Computed values

At the PBEsol level, I substituting for S (2-fold site) in InAlS2 in C2/m (1 in 16) (remark: doubtful) shows a substitutional energy of 0.7 eV.
According to r2SCAN, a Ga_Sn center in CaMn2SnO6 in R3 (1 in 4) has a substitutional energy of -0.2 eV.
According to HSE06, a Li_Cu center in CuSiO3 in Pmma (1 in 8) (remark: not the ground state; doubtful: it includes the strain energy of another functional's geometry) has a substitutional energy of -0.4 eV.
At the PET-OMAD-S (machine-learned potential) level, a Bi_Te center (site 5 of 5) in ordered Mg0.2Hg0.8Te in Cm (1 in 15) shows a substitutional energy of 1.3 eV.
According to SevenNet-0 (machine-learned potential), an As_P center in PdWP2 in P63/mmc (1 in 16) has a substitutional energy of 0.4 eV.
At the r2SCAN level, Cu substituting for Pd in MgHfPd2 in P63/mmc (1 in 16) shows a substitutional energy of 1.1 eV.
According to PBEsol, Ti substituting for W in Zr2WMo3 in R-3m (1 in 4) has a substitutional energy of 0.0 eV.
According to BLYP, Ca substituting for Mg in Mg2AuAg in P4/mmm (1 in 16) (remark: doubtful: it includes the strain energy of another functional's geometry) has a substitutional energy of 0.0 eV.